Calculated properties

According to r2SCAN, GaZn5Ir9Si3 (space group Amm2, orthorhombic) has a ρ of 15.34 g/cm^3, a decomposition energy (negative if stable) of 36 meV/atom, an E_coh of 5.35 eV per atom and an electronic density of states at the Fermi level N(EF) of 0.14 per eV per atom.

At the r2SCAN+U level, Tl2Ba5Mn5S12O48 (space group P1, triclinic) shows a ρ of 4.03 g/cm^3 and a decomposition energy (negative if stable) of 27 meV/atom.

According to RPBE, the (001) facet of Bi2LaO3N (space group P21/m, monoclinic) has an E_ads(O) from RPBE of 2.07 eV.

At the r2SCAN level, the (100) facet of TlSe-type indium monotelluride shows a γ_surf of 0.16 J m-2.

At the r2SCAN+rVV10 level, BeZnAsI (space group P3m1) shows a computed energy band gap of 1.05 eV.

At the HSE06 level, ScK3Br6 (space group R-3, rhombohedral) shows a computed energy band gap of 4.83 eV.

At the r2SCAN level, MoTaC2 (space group P63/mmc, hexagonal) shows a mean atomic volume of 11.0 Å3/atom.

At the PBEsol level, the (023) facet of Sc2CaO3F (space group Cmcm, orthorhombic) shows a work function of 3.40 eV.

According to r2SCAN, WZr3C4 (space group P63/mmc, hexagonal) has a net spin moment of 0.00 μB per atom.

According to r2SCAN, InMgBO4 warwickite has a formation energy per atom of -2.49 eV per atom.

At the HSE06+D3 level, LaAlN2 (space group I-42d) shows a computed energy band gap of 3.28 eV.

According to r2SCAN, Ti10C9Bi (space group P3m1, trigonal) has a ρ of 5.90 g/cm^3, a decomposition energy (negative if stable) of 46 meV/atom, an E_coh of 6.77 eV per atom and an electronic density of states at the Fermi level N(EF) of 0.20 per eV per atom.